DFT results

PBEsol run on trigonal CdBeNCl (space group P3m1) finished: lowest optical phonon frequency at Γ (imaginary shown as negative) = -105.5 cm⁻¹
PET-OMAD-S (machine-learned potential) run on orthorhombic BaCsClI2 (space group Pmmm) finished: lowest optical phonon frequency at Γ (imaginary shown as negative) = -49.11 cm⁻¹
SCAN run on CuScO2 (space group P63/mmc), on the lattice of CuGaO2 finished: calculated bandgap = 2.33 eV; vs measured: unstrained CuScO2 (phase not stated): band gap 3.5 eV
PBEsol run on MoFeNi2P2 (space group Amm2), +2% biaxial strain in the (001) plane, other dimensions held finished: magnetization M = 0.32 μB/atom
non-SCC DFTB (tight binding) run on beta-quartz silica, under uniaxial strain of +4.5% in the [1-100] direction finished: strain energy Es = 10.36 meV atom⁻¹, longitudinal stress in uniaxial tension (+) or compression (−) = 5.900 GPa
PBEsol run on FeB-type titanium monosilicide finished: atomic volume = 14.5 Å³/atom
PET-OMat-S (machine-learned potential) run on wurtzite cadmium telluride, +2% biaxial strain parallel to (0001) finished: lowest optical phonon frequency at Γ (imaginary shown as negative) = 28.83 cm⁻¹
PBEsol run on orthorhombic sodium niobate (space group Amm2) finished: ΔHf = -2.55 eV per atom; vs measured: NaNbO3 (rhombic, Pbcm): formation enthalpy -1325 kJ/mol (298 K)
PBEsol run on monoclinic Si2GeN4 (space group P2_1/m), ε_biax = +2.4% in the (100) plane, all other strains zero finished: calculated bandgap = 3.05 eV
PBEsol run on tetragonal PdRuCr6N2 (space group P4/mmm) finished: electronic density of states near the Fermi level (within about 0.2 eV) = 1.091 states/eV per atom, spin polarization near the Fermi level = 15.82 %, maximum local spin moment = 1.859 μB
SCAN run on cubic Ni3Nb (space group Pm-3m) finished: electronic density of states near the Fermi level (within about 0.2 eV) = 1.391 states/eV per atom, mean Fermi velocity ⟨vF⟩ = 1.610 10⁵ m/s, spin polarization near the Fermi level = 67.61 %, maximum local spin moment = 0.369 μB
PBEsol run on monoclinic In3Sc4N7 (space group C2/m), under uniaxial strain of +2% in the [010] direction finished: CBM effective mass = 0.88 mₑ
PET-OMAD-S (machine-learned potential) run on tetragonal CdCu2SiSe4 (space group I-4) finished: bulk modulus B0 = 67 GPa
PET-OMat-S (machine-learned potential) run on orthorhombic Ni8CoFe2Mn (space group Pmm2), -0.8% biaxial strain parallel to (010) finished: strain energy Es = 1.144 meV atom⁻¹, average in-plane stress (tensile positive) = -2.095 GPa
SCAN run on rhombohedral AlFeBi2O6 (space group R3), +2.25% shear, axes [1-100] and [0001] finished: maximum local spin moment = 4.105 μB
PBEsol run on rhombohedral WNiCu2O6 (space group R3) finished: atomic volume = 10.1 Å³/atom
PBE+U run on AgMn6VO12 (space group R-3) finished: magnetization M = 1.20 μB/atom
PBEsol run on monoclinic Co4CdO5 (space group Cm) finished: ΔHf = -0.72 eV per atom
PBEsol run on cubic BST50 (space group Fm-3m) finished: νH = 0.235, polycrystalline longitudinal elastic wave velocity vl = 7.734 km s⁻¹, polycrystalline shear wave velocity = 4.551 km s⁻¹, Debye temperature from elastic wave velocities = 651.4 K
MACE-MPA-0 (machine-learned potential) run on monoclinic Ta2ScLaSe8 (space group Cm) finished: lowest optical phonon frequency at Γ (imaginary shown as negative) = 27.62 cm⁻¹
SevenNet-0+D3(BJ) (machine-learned potential) run on orthorhombic Ca2Si (space group Pnma), -3% uniaxial strain along [010] finished: lowest optical phonon frequency at Γ (imaginary shown as negative) = 83.32 cm⁻¹
PBE run on rhombohedral ordered Mg0.2Zn0.8S (space group R3m) finished: ρ_calc = 3.570 g cm⁻³, average nearest-neighbor distance = 2.366 Å, cell parameter a = 3.883 Å, lattice constant c = 47.67 Å, average of the 4 shortest interatomic distances from the Mg site = 2.425 Å
LDA run on wurtzite aluminum antimonide finished: lowest optical phonon frequency at Γ (imaginary shown as negative) = 44.60 cm⁻¹
PBE run on shandite-type Ni3Sn2S2 (space group R-3m), at 15 GPa finished: electronic density of states near the Fermi level (within about 0.2 eV) = 0.445 states/eV per atom